Computed values

Compound, Case, Functional, Remark, Result
amorphous In-Ga-Zn oxide (In:Ga:Zn = 4:2:3), "O atom (of a hydroxyl; neighbours In at 2.13 Å (which has 5 O), Zn at 2.16 Å (4 O), In at 2.22 Å (5 O); H at 0.976 Å; 0.98 Å from the defect) at interstitial H (charge +1; as a hydroxyl; nearest metals In at 2.6 Å, In at 2.7 Å, Zn at 2.9 Å, In at 3.2 Å and In at 3.3 Å), 1 eV broadening, energy scale calibrated to ZnO's measured peak", LAK with a full core hole on r2SCAN geometries, not checked against measurements; a learned potential made the glass, "X-ray absorption cross-section σ at O K-edge peak 1 of 3 1.15 Mb; O K-edge XANES peak height (absolute cross section, 2nd of 3 peaks) 1.16 Mb; absolute height of the 3rd of 3 oxygen K-edge absorption peaks 0.53 Mb"
non-crystalline In-Ga oxide of metal composition In:Ga = 1:5, "O atom (of a hydroxyl; neighbours Ga at 1.93 Å (which has 4 O), Ga at 2.03 Å (5 O), In at 2.46 Å (6 O); H at 0.997 Å; 1.0 Å from the defect) at interstitial H (charge +1; as a hydroxyl; nearest metals Ga at 2.5 Å, In at 2.6 Å, Ga at 2.6 Å, Ga at 2.7 Å and In at 2.8 Å), 1 eV broadening, energies calibrated against the measured ZnO peak", r2SCAN with half a core hole, not checked against measurements; a learned potential made the glass, "X-ray absorption cross-section σ at O K-edge peak 1 of 2 0.87 Mb; O K-edge XANES peak height (absolute cross section, 2nd of 2 peaks) 1.39 Mb"
amorphous Ga-Zn oxide (Ga:Zn = 1:1), "O atom (neighbours Ga at 1.82 Å (which has 4 O), Zn at 1.91 Å (4 O), Zn at 2.04 Å (4 O)), defect-free, quenched sample 7, 1 eV broadening, energy scale calibrated to ZnO's measured peak", r2SCAN with half a core hole, not checked against measurements; a learned potential made the glass, "X-ray absorption cross-section σ at O K-edge peak 1 of 2 1.33 Mb; O K-edge XANES peak height (absolute cross section, 2nd of 2 peaks) 0.49 Mb"
amorphous In-Ga oxide (In:Ga = 1:2), "O atom (neighbours Ga at 1.87 Å (which has 4 O), Ga at 1.91 Å (4 O), Ga at 1.93 Å (4 O)), defect-free, quenched sample 2, 1 eV broadening, energy scale calibrated to ZnO's measured peak", r2SCAN with half a core hole, not checked against measurements; a learned potential made the glass, "X-ray absorption cross-section σ at O K-edge peak 1 of 2 1.49 Mb; O K-edge XANES peak height (absolute cross section, 2nd of 2 peaks) 1.15 Mb"
amorphous InGaZnO_x (In/Ga/Zn molar ratio 2/1/3), "O atom (neighbours Ga at 1.89 Å (which has 5 O), Zn at 2.02 Å (4 O), Zn at 2.06 Å (4 O), In at 2.20 Å (6 O)), no defects, quench #1, broadening = 1 eV, energy calibrated to expt. ZnO peak", r2SCAN with a full core hole, not checked against measurements; a learned potential made the glass, "X-ray absorption cross-section σ at O K-edge peak 1 of 2 1.12 Mb; O K-edge XANES peak height (absolute cross section, 2nd of 2 peaks) 0.74 Mb"
amorphous InGaZnO_x (In/Ga/Zn molar ratio 5/1/6), "O atom (neighbours Zn at 2.01 Å (which has 5 O), Zn at 2.02 Å (4 O), Zn at 2.12 Å (4 O), In at 2.21 Å (5 O)), no defects, quench #7, broadening = 1 eV, energy calibrated to expt. ZnO peak", LAK with a full core hole on r2SCAN geometries, not checked against measurements; a learned potential made the glass, "X-ray absorption cross-section σ at O K-edge peak 1 of 2 0.95 Mb; O K-edge XANES peak height (absolute cross section, 2nd of 2 peaks) 0.76 Mb"
amorphous InGaZnO_x (In/Ga/Zn molar ratio 1/3/2), "O atom (neighbours Ga at 1.89 Å (which has 5 O), Zn at 1.99 Å (4 O), Zn at 1.99 Å (4 O), Zn at 2.00 Å (4 O)), no defects, quench #8, broadening = 1 eV, energy calibrated to expt. ZnO peak", LAK with a full core hole on r2SCAN geometries, not checked against measurements; a learned potential made the glass, "X-ray absorption cross-section σ at O K-edge peak 1 of 2 0.95 Mb; O K-edge XANES peak height (absolute cross section, 2nd of 2 peaks) 1.24 Mb"
amorphous InGaZnO_x (In/Ga/Zn molar ratio 2/1/2), "O atom (neighbours Zn at 1.93 Å (which has 4 O), In at 2.04 Å (5 O), In at 2.20 Å (6 O)), no defects, quench #6, broadening = 1 eV, energy calibrated to expt. ZnO peak", r2SCAN with a full core hole, not checked against measurements; a learned potential made the glass, "X-ray absorption cross-section σ at O K-edge peak 1 of 4 0.84 Mb; O K-edge XANES peak height (absolute cross section, 2nd of 4 peaks) 0.86 Mb; absolute height of the 3rd of 4 oxygen K-edge absorption peaks 0.41 Mb; σ_peak (O K-edge, peak 4 of 4) 0.44 Mb"
non-crystalline In-Zn oxide of metal composition In:Zn = 1:2, "O atom (neighbours Zn at 1.91 Å (which has 3 O), Zn at 1.95 Å (4 O), Zn at 2.00 Å (4 O), Zn at 2.07 Å (5 O); 2.73 Å from the defect) at an O vacancy (charge 0; the missing O was bonded to 1 In and 3 Zn; nearest metals In at 1.9 Å, Zn at 2.0 Å, Zn at 2.5 Å, Zn at 2.6 Å and Zn at 3.3 Å), 1 eV broadening, energies calibrated against the measured ZnO peak", r2SCAN with a full core hole, not checked against measurements; a learned potential made the glass; the structure isn't a minimum in HSE06; includes a lasting rearrangement of the glass, "X-ray absorption cross-section σ at O K-edge peak 1 of 3 1.06 Mb; O K-edge XANES peak height (absolute cross section, 2nd of 3 peaks) 1.00 Mb; absolute height of the 3rd of 3 oxygen K-edge absorption peaks 0.56 Mb"
amorphous InGaZnO_x (In/Ga/Zn molar ratio 3/1/1), "O atom (neighbours Ga at 1.82 Å (which has 4 O), In at 2.11 Å (6 O), In at 2.19 Å (5 O)), no defects, quench #7, broadening = 1 eV, energy calibrated to expt. ZnO peak", r2SCAN with half a core hole, not checked against measurements; a learned potential made the glass, "X-ray absorption cross-section σ at O K-edge peak 1 of 2 1.18 Mb; O K-edge XANES peak height (absolute cross section, 2nd of 2 peaks) 0.94 Mb"
non-crystalline Ga-Zn oxide of metal composition Ga:Zn = 2:1, "O atom (neighbours Ga at 1.81 Å (which has 4 O), Zn at 1.93 Å (4 O), Zn at 1.93 Å (4 O)), no defects, quench #6, broadening = 1 eV, energy calibrated to expt. ZnO peak", r2SCAN with half a core hole, not checked against measurements; a learned potential made the glass, "X-ray absorption cross-section σ at O K-edge peak 1 of 2 1.24 Mb; O K-edge XANES peak height (absolute cross section, 2nd of 2 peaks) 0.44 Mb"
amorphous InGaZnO_x (In/Ga/Zn molar ratio 1/2/1), "O atom (neighbours Ga at 1.90 Å (which has 4 O), Ga at 1.94 Å (4 O), Zn at 2.11 Å (4 O), In at 2.39 Å (5 O)), no defects, quench #6, broadening = 1 eV, energy calibrated to expt. ZnO peak", r2SCAN with a full core hole, not checked against measurements; a learned potential made the glass, "X-ray absorption cross-section σ at O K-edge peak 1 of 2 1.47 Mb; O K-edge XANES peak height (absolute cross section, 2nd of 2 peaks) 1.03 Mb"
"InGaZnO₄ (amorphous, low density, 4.75 g/cm³)", "O atom (neighbours In at 2.07 Å (which has 5 O), In at 2.12 Å (5 O), In at 2.16 Å (5 O)), no defects, quench #8, broadening = 1 eV, energy calibrated to expt. ZnO peak", r2SCAN with a full core hole, not checked against measurements; a learned potential made the glass, "X-ray absorption cross-section σ at O K-edge peak 1 of 3 0.95 Mb; O K-edge XANES peak height (absolute cross section, 2nd of 3 peaks) 0.68 Mb; absolute height of the 3rd of 3 oxygen K-edge absorption peaks 0.76 Mb"
amorphous InGaZnO_x (In/Ga/Zn molar ratio 1/3/6), "O atom (neighbours Zn at 1.95 Å (which has 4 O), Zn at 1.96 Å (4 O), Zn at 2.01 Å (4 O), Zn at 2.11 Å (4 O); 2.0 Å from the defect) at an O vacancy (charge +2; the missing O was bonded to 1 Ga and 3 Zn; nearest metals Zn at 2.0 Å, Zn at 2.1 Å, Zn at 2.1 Å, Ga at 2.5 Å and Zn at 3.2 Å), 1 eV broadening, energies calibrated against the measured ZnO peak", r2SCAN with half a core hole, not checked against measurements; a learned potential made the glass, "X-ray absorption cross-section σ at O K-edge peak 1 of 4 1.23 Mb; O K-edge XANES peak height (absolute cross section, 2nd of 4 peaks) 1.00 Mb; absolute height of the 3rd of 4 oxygen K-edge absorption peaks 0.71 Mb; σ_peak (O K-edge, peak 4 of 4) 0.56 Mb"
non-crystalline In-Zn oxide of metal composition In:Zn = 5:1, "O atom (neighbours In at 2.15 Å (which has 5 O), In at 2.19 Å (5 O), In at 2.23 Å (5 O), In at 2.62 Å (5 O); 1.94 Å from the defect) at an O vacancy (charge 0; the missing O was bonded to 4 In; nearest metals In at 2.0 Å, In at 2.1 Å, In at 2.3 Å, In at 2.4 Å and In at 3.5 Å), 1 eV broadening, energies calibrated against the measured ZnO peak", LAK with a full core hole on r2SCAN geometries, not checked against measurements; a learned potential made the glass; it may ionize in a larger cell, "X-ray absorption cross-section σ at O K-edge peak 1 of 2 1.14 Mb; O K-edge XANES peak height (absolute cross section, 2nd of 2 peaks) 0.53 Mb"
non-crystalline Ga-Zn oxide of metal composition Ga:Zn = 5:1, "O atom (of a hydroxyl; neighbours Ga at 1.86 Å (which has 5 O), Ga at 1.94 Å (5 O); H at 0.997 Å; 1.0 Å from the defect) at interstitial H (charge +1; as a hydroxyl; nearest metals Ga at 2.3 Å, Ga at 2.3 Å, Ga at 2.5 Å, Ga at 3.3 Å and Ga at 3.3 Å), 1 eV broadening, energies calibrated against the measured ZnO peak", LAK with a full core hole on r2SCAN geometries, not checked against measurements; a learned potential made the glass, "X-ray absorption cross-section σ at O K-edge peak 1 of 4 1.05 Mb; O K-edge XANES peak height (absolute cross section, 2nd of 4 peaks) 1.04 Mb; absolute height of the 3rd of 4 oxygen K-edge absorption peaks 1.01 Mb; σ_peak (O K-edge, peak 4 of 4) 0.44 Mb"